First-principles data

According to DFT-HSE06, Ag3PTe4 (Pmn21) has a calculated band gap of 0.64 eV.